We ran transition-state theory on optB88-vdW//r2SCAN+rVV10 on the reaction O-H* + Hf(NMe2)4 → O-Hf(NMe2)3* + HNMe2 (Hf(NMe2)4 = tetrakis(dimethylamido)hafnium) at a full inhibitor layer of butylphosphonic acid (bound by BuPO3H2 + OH* → PC4H10O3* + H2O; 5.4 per nm²) on a-Al$_{2}$O$_{3}$ (7.2 OH/nm²) (lateral cell area 1.11 nm², under 10 Pa of gas) (remark: not checked against measurements; from a constrained structure, not a true saddle; one patch of a glass that a learned potential made; the reference layer relaxed to a lower form; the slab has a lower form; with estimated vibrations) and found that its log10 of the rate constant of the reaction from the adsorbed state in s⁻¹ (250 °C) is -134.8.